First-principles data

Q: What does LDA give for tetragonal PbO2 (I41/amd) (remark: doubtful: it includes the strain energy of another functional's geometry)?
A: The total energy with respect to the rutile-type structure is 80.15 meV atom⁻¹.